First-principles data

We ran MACE-MPA-0 (machine-learned potential) on Ta4WC5 [I4/mmm] and found that its volume is 11 Å^3/atom.

We ran r2SCAN on CoRh2Se6(110) surface [C2/m] (film thickness 7.2 Å) and found that its γ_surf is 1.1 J m-2.

When ZnIr6Ti5 [Immm] is calculated with LDA (remark: doubtful: it includes the strain energy of another functional's geometry), the heat of formation is -0.8 eV/atom.

When Al2Ga4Ag2Mg3(0001) surface [P-3m1] (film thickness 12.2 Å) is calculated with HSE06 (remark: doubtful: it includes the strain energy of another functional's geometry), the γ_surf is 0.7 J m-2.

When a (10-10) film of Rb2AgRhCl6 (about 12 Å thick (on the ordered crystal's own axes)) is calculated with PBEsol, the lattice parameter along the a axis is 6.596 Å, the unit cell dimension b is 6.919 Å, the average nearest-neighbor distance is 2.559 Å and the separation of the outermost nuclei along the surface normal is 9.774 Å.

When Mg2Cd3S4Se [Imm2] is calculated with HSE06, the calculated widest gap in the density of states around EF is 2.612 eV and the calculated HOMO-LUMO energy gap ΔEHL is 2.612 eV.

When a calcium dopant on a magnesium site (next to 1 Al, 3 Mg and 12 Zn) in AlZn8Mg3 [R3m] (16.7% Ca-doped) is calculated with PBEsol, the DOS within ~0.4 eV of EF is 0.324 states/eV per atom.

We ran optPBE-vdW on Ag4LaLi3 [C2/m] and found that its DOS within ~0.4 eV of EF is 0.443 states/eV per atom.

We ran r2SCAN+D3(BJ) on a neutral palladium antisite on the tungsten site in Pd6WMg [P4/mmm] (periodic cell with 32 atoms) and found that its DOS within ~0.4 eV of EF is 0.610 states/eV per atom.

When the (11-20) surface of Hf4ZnInC2 [P-6m2] (6.5 Å film) is calculated with PET-MAD-S 1.6 (machine-learned potential), the γ_surf is 2.2 J m-2.

When MoCrCN(11-20) surface [P-3m1] (film thickness 5.5 Å) is calculated with r2SCAN (remark: doubtful), the γ_surf is 2.8 J m-2.

We ran PBEsol on Rh2Y5O12 [C2/m] and found that its heat of formation is -2.7 eV/atom.

We ran MS-PBEl on an oxygen dopant on a phosphorus site in Cu4CaP2 [R-3m] (on 1 of 8 sublattice sites) (remark: doubtful: it includes the strain energy of another functional's geometry) and found that its substitution energy is -0.9 eV.

We ran LDA on Au2RhSc(100) surface [I4/mmm] (film thickness 7.8 Å) and found that its calculated band gap is 0.0 eV.

When a zirconium dopant on a scandium site in ScLaMg6 [P4/mmm] (on 1 of 4 sublattice sites) is calculated with r2SCAN, the DOS within ~0.4 eV of EF is 0.508 states/eV per atom.

When CrAuTe2(11-20) surface [R-3m] (film thickness 5.9 Å) is calculated with r2SCAN+rVV10, the calculated band gap is 0.0 eV.